Calculated properties

Task: estimate the DFT (PBEsol) result for the band of the O-H stretch of OH bonded to three Rh (one mode per cell) at the reacting site after the step H2O → OH* + H* (H2O dissociates at a bond to H) on Rh(111) with no preadsorbed species (1.0 nm² cell) (remark: such values missed their lab check in r2SCAN+rVV10; the product may have lower forms).
Answer: harmonic wavenumber 3640 cm-1

Task: estimate the rev-vdW-DF2 result for the band of the skeletal bend at W bonded to five F and O (mixed with the torsion of OH bonded to Si; one mode per cell) at the reacting site after the step O-SiMe3* + WF6 → O-WF5* + SiMe3F (earlier: SiMe3(NMe2) binds at O-H and loses NMe2 as HNMe2) on α-cristobalite SiO2(101) with 4.9 single silanols per nm² (1.6 nm² cell) (remark: such values missed their lab check in r2SCAN+rVV10; the product may have lower forms; less sure, as it couples to atoms that were held).
Answer: harmonic wavenumber 296 cm-1

Task: estimate the r2SCAN+rVV10 result for the band of the skeletal bend at CH bonded to two C and Ru (mixed with the antisymmetric Ru-C stretch of CH bonded to two C and Ru; one mode per cell) at the reacting site after the step N-H* + Ru(EtCp)(dmpd) → N-Ru(EtCp)* + Hdmpd (dmpd = 2,4-dimethylpentadienyl) on β-phase Si$_{3}$N$_{4}$ (0001) surface with areal densities of 6.0 NH$_{2}$/nm² and 6.0 NH/nm² (1.5 nm² cell) (remark: such values missed their lab check in r2SCAN+rVV10; the product may have lower forms).
Answer: harmonic wavenumber 577 cm-1 and harmonic wavenumber with D in place of H 521 cm-1

Q: What does RPBE at r2SCAN's lattice give for the Sc-N pair (Sc$_{Hf}$–N$_{O}$) in ordered Hf$_{0.5}$Zr$_{0.5}$O$_{2}$ in Pc (polar orthorhombic phase, Hf and Zr in alternate (001) planes, charge +3, at a 3-fold site of O, C1 symmetry, local vibrational mode: the 2nd highest of 2, an asymmetric O-N-O stretch) (remark: its lab check passed, but had no case like this)?
A: The harmonic wavenumber is 890 cm-1.